formula	space group	system	method	remark	result
ferroelectric LN	-	(0001) in-plane biaxial strain of +1.5%	PET-MAD-S 1.6 (machine-learned potential)	-	energy relative to the unstrained cell 3.246 meV/atom; mean in-plane stress, positive in tension 3.066 GPa
Sb2S3 (antimony sulfide)	-	nanosheet, biaxial in-plane strain ε = -2%	PET-OMAD-S+D3(BJ) (machine-learned potential)	-	energy relative to the unstrained cell 5.021 meV/atom; mean in-plane stress, positive in tension -1.666 N/m
scheelite-type NaO4I	-	under biaxial strain of +3% in the (001) plane, other dimensions fixed	optB88-vdW	-	energy relative to the unstrained cell 7.137 meV/atom; mean in-plane stress, positive in tension 2.319 GPa
ZnCl2 (zinc dichloride)	-	nanosheet, biaxial in-plane strain ε = +2%	r2SCAN+D3(BJ)	-	energy relative to the unstrained cell 3.719 meV/atom; mean in-plane stress, positive in tension 1.245 N/m
HfSn2S5Se	-	nanosheet, biaxial in-plane strain ε = -2.4%	GGA-PBEsol	-	energy relative to the unstrained cell 13.32 meV/atom; mean in-plane stress, positive in tension -2.373 N/m
tetragonal dimolybdenum nitride	-	(110) in-plane biaxial strain of -1%	PET-OMat-S (machine-learned potential)	-	energy relative to the unstrained cell 3.370 meV/atom; mean in-plane stress, positive in tension -4.503 GPa
CaF2-type nickel disilicide	-	(111) in-plane biaxial strain of +2%	rSCAN	doubtful	energy relative to the unstrained cell 9.605 meV/atom
GeSiN2O	Cc	(001) in-plane biaxial strain of -1.5%	PET-OMAD-S (machine-learned potential)	-	energy relative to the unstrained cell 4.005 meV/atom; mean in-plane stress, positive in tension -3.124 GPa
ordered Ga1.5Al0.5O3	Cm	uniaxial [001] strain of +2%, laterally clamped	GFN1-xTB (tight binding)	-	energy relative to the unstrained cell 3.063 meV/atom; uniaxial stress, positive in tension 4.367 GPa
corundum vanadium(III) oxide	-	(10-10) in-plane biaxial strain of -2%	MACE-MPA-0 (machine-learned potential)	-	energy relative to the unstrained cell 6.308 meV/atom; mean in-plane stress, positive in tension -4.783 GPa
ordered W0.5Mo0.5N	P3m1	(0001) in-plane biaxial strain of -3%	PET-OMat-S (machine-learned potential)	-	energy relative to the unstrained cell 46.14 meV/atom; mean in-plane stress, positive in tension -25.28 GPa
Fe5Co3	Cmmm	(001) in-plane biaxial strain of -1.5%	MEAM (force field)	-	energy relative to the unstrained cell 5.969 meV/atom; mean in-plane stress, positive in tension -5.730 GPa
TiNbCu3	I4mm	shear strain of +0.75% between the [110] and [001] directions	PET-OMat-S (machine-learned potential)	-	energy relative to the unstrained cell 0.183 meV/atom; shear stress 0.552 GPa
ordered GaP0.875As0.125	R3	(0001) in-plane biaxial strain of -2%	GFN1-xTB (tight binding)	-	energy relative to the unstrained cell 6.768 meV/atom; mean in-plane stress, positive in tension -2.649 GPa
Ba4ZrTiSn2O12	I4/mmm	under biaxial strain of +2% in the (100) plane, other dimensions fixed	PET-OMAD-S+D3(BJ) (machine-learned potential)	-	energy relative to the unstrained cell 12.58 meV/atom; mean in-plane stress, positive in tension 7.086 GPa
Cr2AlAs	P2_1	(100) in-plane biaxial strain of +1.5%	PET-OMat-S (machine-learned potential)	-	energy relative to the unstrained cell 4.050 meV/atom; mean in-plane stress, positive in tension 3.158 GPa
TiVSi4	F222	(100) in-plane biaxial strain of -1.2%	PET-OMat-S (machine-learned potential)	-	energy relative to the unstrained cell 5.013 meV/atom; mean in-plane stress, positive in tension -5.035 GPa
BrF3 (bromine trifluoride)	Cmc2_1	(001) in-plane biaxial strain of +0.5%	MACE-MPA-0+D3(BJ) (machine-learned potential)	-	energy relative to the unstrained cell 0.029 meV/atom; mean in-plane stress, positive in tension 0.053 GPa
Al2AsN	P4/mmm	[100] axis strained uniaxially by -4.5%	PET-MAD-S 1.6 (machine-learned potential)	-	energy relative to the unstrained cell 23.68 meV/atom; uniaxial stress, positive in tension -12.46 GPa
Ti (titanium)	Fm-3m	[110] axis strained uniaxially by +1.6%	PET-OMat-S (machine-learned potential)	-	energy relative to the unstrained cell 1.196 meV/atom; uniaxial stress, positive in tension 1.374 GPa
HfSiO4 (hafnium orthosilicate)	I-4m2	(001) in-plane biaxial strain of -1.5%	SevenNet-l3i5 (machine-learned potential)	-	energy relative to the unstrained cell 4.701 meV/atom; mean in-plane stress, positive in tension -4.393 GPa
ordered Cd0.25Zn0.75Te	Cm	(001) in-plane biaxial strain of -2.25%	PET-OMat-S (machine-learned potential)	-	energy relative to the unstrained cell 6.377 meV/atom; mean in-plane stress, positive in tension -1.493 GPa
SrAgNiAs2	I-4m2	(001) in-plane biaxial strain of +1%	MACE-MPA-0 (machine-learned potential)	-	energy relative to the unstrained cell 1.055 meV/atom; mean in-plane stress, positive in tension 0.812 GPa
CuRh2O4	Fd-3m	-1.5% uniaxial strain along [110]	PET-OMat-S (machine-learned potential)	-	energy relative to the unstrained cell 0.846 meV/atom; uniaxial stress, positive in tension -1.669 GPa